Simulation summary

| Crystal | Symmetry | Case | Theory | Remark | Principal component of A(¹⁴N) with the smallest absolute value [MHz] | Principal component of A(¹⁴N) with the second-largest magnitude [MHz] | Largest-magnitude principal value of the ¹⁴N hyperfine tensor [MHz] | Part of the ¹⁴N hyperfine constant a_iso due to core-electron spin polarization [MHz] |
|---|---|---|---|---|---|---|---|---|
| h-BN | - | Mg_{B}-H_{i} complex, at the measured lattice, charge +1, spin 1/2, about C1 symmetry, nucleus: N with 3 B at 1.44 to 1.45 Å, 2.42 Å from the atom with the most spin | HSE06 hybrid DFT | - | 3.70 | 3.96 | 11.0 | -2.26 |
| w-AlN | - | Y_{Al}-Va_{Al} complex, charge -2, spin 1/2, about Cs symmetry, nucleus: N with 4 Al at 1.87 to 2.23 Å, 2.82 Å from the atom with the most spin | HSE06 hybrid DFT | - | 6.49 | 6.56 | 16.1 | -2.96 |
| wurtzite GaN | P63mc | Sn on Ga's site next to interstitial H, charge +1, spin 1/2, about Cs symmetry, nucleus: N with 3 Ga at 1.95 to 1.97 Å and 1 Sn at 2.08 Å, 2.08 Å from the atom with the most spin | HSE06 hybrid DFT | this charge is never the stable one | 29.3 | 29.5 | 48.6 | -5.96 |
| ZrSiO4 | I4_1/amd | N_{O}-Va_{O} complex, charge +2, spin 1/2, about Cs symmetry, nucleus: N with 1 Si at 1.77 Å and 2 Zr at 2.23 to 2.28 Å, part of the defect and with the most spin | HSE06 hybrid DFT | - | -13.0 | -14.5 | 104 | -39.7 |